Calculated properties

Compound	Symmetry	Method	Result
Rh$_2$Ni$_3$	Immm, No. 71	SevenNet-l3i5 (machine-learned potential)	heat of formation 0.06 eV per atom
NbRhSi	F$\bar{4}$3m, No. 216	r2SCAN	computed electronic band gap 0.67 eV